DFT results

compound & case & method & remark & result \\
\hline
F-43m GaSb host with tellurium incorporated at 3.12% of the antimony lattice positions (5.5×10²⁰ cm⁻³) & neutral dopants in a periodic supercell, lattice constants fixed at the undoped r2SCAN+rVV10 values, without SOC & LAK on r2SCAN geometries & not checked against measurements & energy of the L-point electron valley measured from the conduction-band edge, without doping 0.126 eV; doping shift ΔEL − ΔEc of the CB valley at L relative to the band edge 0.012 eV; Δ-valley energy at 0.81 Γ–X relative to the CBM (undoped) 0.455 eV; dopant-induced change in the offset from the band edge of the conduction valley at 0.81 of the Γ–X line 0.028 eV \\
F-43m SiGe host with selenium incorporated at 3.12% of the silicon lattice positions (7.3×10²⁰ cm⁻³) & ordered alloy at its undoped r2SCAN lattice constants, regularly spaced neutral dopants with local -43m symmetry, without spin-orbit effects & HSE06 on r2SCAN geometries & not checked against measurements; its carriers are neither clearly free nor bound & energy of the L-point electron valley measured from the conduction-band edge, without doping 0.427 eV \\